Calculated properties

* ZrSnO3 (space group R-3, rhombohedral), (0001) slab: r2SCAN+rVV10 surface energy per unit area 0.1 J/m²
* NaNbSe2 (space group P63/mmc, hexagonal): phonons at Γ and the response to a field (r2SCAN+rVV10) relative permittivity εr (static, AMSET input) 13.1, effective polar phonon energy 29 meV
* Ag5Au3 (space group Cmmm): r2SCAN, with independent particles film k at 193 nm 1.19, Re(ñ) of the film at 193 nm 1.21
* Pt4BeZn3 (space group P4/mmm): r²SCAN ωp,mid/ωp,max (principal values) 0.92, fraction of incident solar radiation absorbed by a flat surface 34 %, T_vis (daylight, 200 nm thick film) 0.00 %, plasmonic figure of merit −ε′/ε″ at 555 nm 0.32, optical reflectance for 555 nm light 58 %, polarization contrast in reflectance at 555 nm 24 points
* Bi3VO7 (space group P-1, triclinic), (001) slab: r2SCAN+rVV10 valence band maximum below the vacuum level 6.1 eV
* CuBe2GaSe4 (space group I-42m): r²SCAN lattice thermal conductivity κa at 300 K from r2SCAN BTE calculations 17.82 W/(m K), phonon thermal conductivity along b at 300 K from r²SCAN Boltzmann transport calculations 17.82 W/(m K), c-axis lattice thermal conductivity at 300 K from the Boltzmann transport equation with r2SCAN 15.25 W/(m K), phonon MFP at 50% of cumulative κL at 300 K from the Boltzmann transport equation with r2SCAN 177.7 nm, mean κ_lat at 300 K with no phonon–isotope scattering (r2SCAN phonon BTE) 17.69 W/(m K), four-phonon contribution to the total scattering rate of heat-carrying phonons at 300 K (r2SCAN) 9.3 %
* MnGaAl2 (space group P42/mnm), (112) surface: r²SCAN (remark: perhaps lowered by a distortion) surface energy per unit area 1.4 J/m²
* silver thioarsenate (Ag3AsS4) (space group Pmn21, orthorhombic): r2SCAN with the gap of HSE06, with independent particles largest principal refractive index at 1550 nm 2.69
* MgZn2Te3 (space group Cc, monoclinic): r²SCAN lattice thermal conductivity κa at 300 K from r2SCAN BTE calculations 12.47 W/(m K), phonon thermal conductivity along b at 300 K from r²SCAN Boltzmann transport calculations 11.74 W/(m K), c-axis lattice thermal conductivity at 300 K from the Boltzmann transport equation with r2SCAN 12.26 W/(m K), phonon MFP at 50% of cumulative κL at 300 K from the Boltzmann transport equation with r2SCAN 400.6 nm, mean κ_lat at 300 K with no phonon–isotope scattering (r2SCAN phonon BTE) 12.36 W/(m K), four-phonon (4ph) share of scattering among the phonons responsible for heat transport at 300 K from the Peierls–Boltzmann equation in r2SCAN 18.0 %
* ordered CuAlTe0.5Se1.5 (space group C2, monoclinic): r²SCAN atomic volume 23 Å^3/atom
* hafnium carbodiimide (Hf(CN2)2) (space group Pbcn, orthorhombic): r²SCAN high-frequency dielectric constant ε∞ (r2SCAN) 4.11
* BeB2C2 (space group Pmmn, orthorhombic), temperature: 300, grain: 20, mass of: Be, mass: 40.0: Boltzmann equation in r2SCAN, with Be's mass set to 40 wave-like tunneling fraction of the lattice thermal conductivity at 300 K from the Boltzmann transport equation in r2SCAN with the mass of one element altered 1.19 %, Γ_4ph/Γ_total of heat-carrying phonons at 300 K (r2SCAN, BTE, mass of one element changed) 3.5 %, phonon MFP at 50% κL accumulation at 300 K from the r2SCAN BTE with the atomic mass of one element modified 28.8 nm, lattice thermal conductivity along the a axis at 300 K from the Boltzmann transport equation in r2SCAN with the atomic mass of one element changed 64.46 W/(m K), b-axis lattice thermal conductivity at 300 K (BTE, r2SCAN) with the atomic mass of one element changed 32.13 W/(m K), κph ∥ c (300 K, phonon BTE, DFT-r2SCAN, modified mass for one element) 60.49 W/(m K)
* K2PdO2 (space group Immm, orthorhombic): HSE computed Eg (direct) 3.51 eV
* Ag3In2 (space group P-3m1), (10-10) surface: r²SCAN surface energy per unit area 0.8 J/m²
* Ag3CuCl4 (space group Pmn21): an optimally tuned hybrid (PBE-based, with a spin-orbit correction) computed optimally tuned hybrid-functional separation between the lowest direct gap and the fundamental gap 0.00 eV
* K2CuP (space group Cmcm, orthorhombic): r2SCAN+rVV10 shear elastic modulus 13 GPa, tensile modulus 34 GPa
* TaRu4Ga3 (space group I4/mmm): G₀W₀@r2SCAN G0W0 quasiparticle lifetime of electrons 2 eV above the Fermi level 11.4 fs, hot-electron inelastic mean free path at 2 eV calculated with G0W0 2.8 nm, hot-electron inelastic mean free path at 5 eV calculated with G0W0 1.9 nm, G0W0 hole lifetime at 2 eV 4.7 fs, G0W0 hole inelastic mean free path at 2 eV 1.1 nm
* AgZn2BO4 (space group I-42m, tetragonal): r2SCANh (remark: without LO-TO splitting) ω_max(Γ) 884 cm-1
* Ti4ON (space group P2/m, monoclinic), (20-1) slab: r²SCAN surface energy per unit area 2.2 J/m²
* CaRe2Si2 (space group Imma, orthorhombic): phonons alone in r2SCAN, at 300 K electron mean free path λ at 300 K (r2SCAN) 4.9 nm
* Th2Cu2Sn (space group P4/mbm, tetragonal): r2SCAN+rVV10 E_form -0.4 eV atom⁻¹
* Sr2Ti6O13 (space group C2/m, monoclinic): r²SCAN total magnetic moment per atom 0.0 Bohr magnetons per atom
* SrAu2GeSe4 (space group I222, orthorhombic): r²SCAN electron effective mass for density of states calculations 0.52 m_e, DOS effective mass md* for holes 0.80 m_e, minimum energy separation to the next conduction band for states near the CBM 1.48 eV, smallest principal value of the conduction-band effective mass tensor 0.43 m_e, maximum directional electron effective mass 0.58 m_e, energy separation between the CBM and the opposite-spin conduction band edge 0.00 eV
* Al2VO5 (space group Cmcm, orthorhombic): HSE06, on the structure from r2SCAN+U ε∞ 3.91
* Mg5SeS4 (space group I4/mmm): derived from AMSET without the carriers' screening of phonons (r2SCAN's bands fitted to HSE06's, with spin-orbit coupling), and from the phonons' Boltzmann equation (r2SCAN+rVV10) peak n-type ZT at 600 K with the lattice thermal conductivity scaled from 300 K 0.078
* K4CuTeO6 (space group P-1, triclinic): r2SCAN+U (remark: with a line 89% as strong at 361 cm⁻¹) wavenumber of the most intense infrared absorption band 416 cm-1
* Y2Hf2O5S2 (space group I4/mmm, tetragonal): r²SCAN high-frequency dielectric constant ε∞ (r2SCAN) 4.79
* Na2CdGe2S6 (space group Cc, monoclinic), wavelength: 355, thickness: 2000, diameter: 80, bias: 5, gap: HSE06, bands: semilocal, hole mobility: 2: AMSET (on r2SCAN's bands) (remark: with an input set by hand) photodiode electron mobility μn 13.3 cm2/V·s
* Ca2Ru5Ga9 (space group I4/mmm, tetragonal): r²SCAN total magnetic moment per atom 0.0 Bohr magnetons per atom
* Fe3Co5 (space group Cmmm): r2SCAN+DMFT at 600 K with a fixed double counting sensitivity of the electrical resistivity to a factor-of-ten decrease in the assumed scattering rate 10 %, paramagnetic PF (DMFT, 600 K) 0.0 μW/(cm K²), κel (DMFT, PM phase, T = 600 K) 20.5 W/(m K)
* Ba8AgGa2 (space group C2/m, monoclinic): r2SCAN+rVV10 (remark: the magnetic order is undecided) highest magnetic moment on any atom 0.05 μ_B, spontaneous magnetization 0.01 T, Fermi-level spin polarization magnitude 12 %
* BiIrSe (space group P213, cubic): r²SCAN D_calc 12.49 g/cm^3, formation energy with respect to competing phases -73 meV atom⁻¹, atomisation energy per atom 4.30 eV atom⁻¹ [experiment: density 12.82 g/cm³ (pyrite type, 298 K, ordered, X-ray density)]